When Mn3 O6 Sn1 (space group Pc) is calculated with r²SCAN+U shifted to the HSE06 gap, the direct absorption at 589 nm is 6.6 per μm.
When Al1 B2 Co5 Fe2 (space group P4/mbm) is calculated with r²SCAN+SOC, the magnetic anisotropy constant is 0.42 MJ/m³, the magnetic anisotropy energy is 0.038 meV per magnetic atom, the magnetic anisotropy field is 0.87 T, the magnetic hardness parameter is 0.60 and the bound on the energy product is 298 kJ/m³.
We ran DFT (r2SCAN) on Ni2 Pt1 Sb1 (space group P4/mmm) and found that its field gradient Vzz (Pt) is -17.8 ×10²¹ V/m² and its field gradient's asymmetry (Pt) is 0.01.
We ran DFT (r2SCAN) on Hf1 In1 Ir1 O6 (space group P4_2nm) and found that its quadrupole coupling size (Hf) is 1541 MHz, its highest NQR line (Hf) is 329 MHz, its field gradient Vzz (Ir) is 24.1 ×10²¹ V/m², its field gradient's asymmetry (Ir) is 0.17, its quadrupole coupling size (Ir) is 475 MHz and its highest NQR line (Ir) is 239 MHz.
We ran r²SCAN+SOC on Ag2MnGaS4 (space group I-4) and found that its magnetic anisotropy constant is -0.092 MJ/m³ and its magnetic anisotropy energy is -0.10 meV per magnetic atom.
When holes in Ca1 F6 Ni1 (space group R-3) is calculated with HSE06+SOC (remark: The holes are so heavy that they may hop rather than move in bands, which the calculation assumes), the Seebeck coefficient at 300 K (doping 1e+18 per cm³) is 819 μV/K, the Seebeck coefficient at 300 K (doping 1e+19 per cm³) is 621 μV/K, the Seebeck coefficient at 300 K (doping 1e+20 per cm³) is 422 μV/K and the Seebeck coefficient at 300 K (doping 1e+21 per cm³) is 225 μV/K.
When Cl on O's site in BaTiO3 (space group Amm2) (site 4e at 0.5 0.24 0.27, in the growth that favours it most) is calculated with r²SCAN with HSE06 band edges (remark: further charges may be stable; By its imaginary polar vibration the perfect crystal would distort at 0 K, and these numbers are for the undistorted form), the formation energy with Fermi level at valence band top (charge +1) is -1.22 eV and the formation energy with Fermi level at valence band top (charge 0) is 2.25 eV.
When Au1 V1 (space group C2/m) is calculated with r²SCAN+SOC, the magnetic anisotropy constant is 0.54 MJ/m³ and the magnetic anisotropy energy is 0.11 meV per magnetic atom.
When GaP0.75Sb0.25/GaAs on GaAs(001) is calculated with HSE06+SOC (remark: the electron barrier from the first layer into the second and hole barrier from the first layer into the second missed their lab checks), the electron barrier from the first layer into the second is -0.297 eV.
We ran DFT (r2SCAN) on Ba6RhPdAu (space group P-31c) and found that its field gradient Vzz (Au) is -2.01 ×10²¹ V/m² and its field gradient's asymmetry (Au) is 0.00.
When MnN (space group P63/mmc) is calculated with DFT (r2SCAN), the volume is 11 Å³ per atom.
We ran HSE06+SOC on holes in KC3O3 (space group Fddd) and found that its Seebeck coefficient at 900 K (doping 1e+18 per cm³) is 752 μV/K, its Seebeck coefficient at 900 K (doping 1e+19 per cm³) is 554 μV/K, its Seebeck coefficient at 900 K (doping 1e+20 per cm³) is 355 μV/K and its Seebeck coefficient at 900 K (doping 1e+21 per cm³) is 151 μV/K.
We ran r²SCAN+U+rVV10 on Cl7 Fe2 Fr2 (space group Cm) and found that its distance to the next conduction band of its spin is 0.17 eV, its hole density of states mass is 21 m_e, its effective density of valence states at 300 K is 2.5e+21 per cm³ and its distance to the next valence band of its spin is 0.91 eV.
When CsHg2MnBr8 (space group P-1) is calculated with r²SCAN+U+rVV10, the field gradient Vzz (Hg) is 27.0 ×10²¹ V/m² and the field gradient's asymmetry (Hg) is 0.55.
We ran r²SCAN+rVV10 shifted to the HSE06 gap on Rb3Np2PuS6 (space group C2/m) and found that its calculated onset above band gap is 0.23 eV, its onset of direct absorption at 10 per μm is 1.70 eV, its direct absorption at 589 nm is 12 per μm and its efficiency of an ideal solar cell 0.5 μm thick by direct absorption is 24.7 %.
When amorphous Al0.7Nd0.3O1.5 on monolayer WS2 is calculated with DFT (r2SCAN) (remark: a learned potential made the glass; this method failed its lab check), the insulator density is 4.356 g/cm³ and the insulator's optical permittivity is 3.114.
We ran HSE06+SOC on holes in F6 Rb2 Ti1 (space group P6_3mc) (remark: The holes are so heavy that they may hop rather than move in bands, which the calculation assumes) and found that its highest power factor over relaxation time (300 K) is 6.2 ×10¹⁰ W/(m K² s), its highest power factor over relaxation time (600 K) is 6.2 ×10¹⁰ W/(m K² s) and its highest power factor over relaxation time (900 K) is 5.7 ×10¹⁰ W/(m K² s).
When the 197Au nuclear gamma resonance (NGR) spectrum of Au1 Rb1 Se3 (space group C2/c) is calculated with r²SCAN+rVV10, the quadrupole splitting (Au) is -5.05 mm/s, the field gradient Vzz (Au) is -47.6 ×10²¹ V/m² and the field gradient's asymmetry (Au) is 0.02.
When MnSb2S4 (space group C2/m) is calculated with r²SCAN+SOC, the orbital moments (spins along [0.31 0.08 1], Mn) is 0.006 μB and the orbital moments (spins along [1 −0.07 −0.33], Mn) is 0.005 μB.
We ran DFT (r2SCAN) on the 193Ir Mössbauer spectrum of La2RuIrB2N2 (space group P-4m2) and found that its quadrupole splitting (Ir) is 6.22 mm/s, its field gradient Vzz (Ir) is 40.3 ×10²¹ V/m² and its field gradient's asymmetry (Ir) is 0.00.
We ran DFT (r2SCAN) on In1 Ir1 Sr1 (space group Pnma) and found that its field gradient Vzz (Ir) is 10.8 ×10²¹ V/m² and its field gradient's asymmetry (Ir) is 0.92.
We ran r²SCAN with HSE06 band edges on a rhodium antisite on the strontium site in O6 Rh1 Sr2 Ta1 (space group I4/m) and found that its transition level below conduction band (0/-1) is 0.86 eV and its transition level below conduction band (-1/-2) is 0.25 eV.
We ran DFT (r2SCAN) on Mg1 Pd2 Y6 (space group Immm) and found that its Curie temperature is 3.4 K, its mean field temperature is 4.2 K, its Curie Weiss temperature is 4.1 K and its magnon bandwidth is 41 meV.
We ran r²SCAN with HSE06 band edges on a vacant germanium site in Ge1 O14 Ti3 Y4 (space group R-3m) (growth conditions most conducive to defect formation) and found that its formation energy with Fermi level at valence band top (charge +4) is 0.73 eV and its formation energy with Fermi level at valence band top (charge +3) is 2.13 eV.